{"compound": "cyclo[CCH₂CH₂CHCHCH₂CH₂CH]* + * → cyclo[CCH₂CH₂CHCCH₂CH₂CH]* + H* over Ir(111)", "method": "optB88-vdW//rev-vdW-DF2", "remark": "the same calculation in rev-vdW-DF2 missed its lab check", "activation barrier from the adsorbed reactant [eV]": 0.25}
{"compound": "isolated system of one neutral tellurium atom and one neutral barium atom", "system": "most stable electronic state found, E = 0 for the dissociated atoms", "method": "scalar-relativistic ωB97M-V", "remark": "not checked against measurements", "interaction energy (1.4 Å apart) [eV]": 79.68, "interaction energy (1.5 Å apart) [eV]": 56.70, "interaction energy (1.6 Å apart) [eV]": 40.14, "interaction energy (1.8 Å apart) [eV]": 19.63, "interaction energy (2 Å apart) [eV]": 8.367, "interaction energy (2.2 Å apart) [eV]": 2.122}
{"compound": "the gas-phase reaction HfCpCl3 + SiH3OSiOSiH3 → Hf(SiCl(OSiH3)2)CpCl2", "system": "second reactant: a molecular model of a twofold Si, which is a silylene; surface modeled: silica", "method": "transition-state theory with Eckart tunneling on r2SCAN-D4//ωB97X-D3(BJ)", "remark": "not checked against measurements; another of the model's groups binds in the highest saddle, which may lie too low; overstated, as the saddle lies below the reactants", "log10 of the rate constant in cm³ molecule⁻¹ s⁻¹ (100 °C, high-pressure limit)": -14.1, "log10 of the rate constant in cm³ molecule⁻¹ s⁻¹ (200 °C, high-pressure limit)": -14.8, "log10 of the rate constant in cm³ molecule⁻¹ s⁻¹ (300 °C, high-pressure limit)": -15.2, "log10 of the rate constant in cm³ molecule⁻¹ s⁻¹ (400 °C, high-pressure limit)": -15.5}
{"compound": "Cu₂O(100) with 5.6 bridging OH/nm² (model of native copper oxide)", "system": "reaction Hf(NMe2)4 → Hf(NMe2)3* + NMe2* (Hf(NMe2)4 = tetrakis(dimethylamido)hafnium) at a full inhibitor layer of aniline (bound by aniline + OH* → C6H6N* + H2O; 4.2 per nm²), in-plane cell area 1.43 nm²", "method": "r2SCAN+rVV10", "remark": "not checked against measurements; from a constrained structure, not a true saddle", "transition-state energy (relative to the separated reactants) [eV]": 4.22, "activation barrier (from the adsorbed state) [eV]": 4.97}